Formula  Symmetry  System  Functional  Remark  Result
fluorite ceric oxide  -  Pd$_{\mathrm{i}}$ defect  DD-RSH-CAM  a lower state may be missing; this method missed its lab check on levels  300 K emission peak width (FWHM) for capture of a VBM hole by the +1 charge state 0.74 eV
ordered Mg$_{0.75}$Cd$_{0.25}$Te  P$\bar{4}$3m  C$_{\mathrm{Mg}}$ defect, ordered phase of the alloy  DD-RSH-CAM  -  luminescence band width at 300 K for capture of an electron by the defect with charge +1 0.33 eV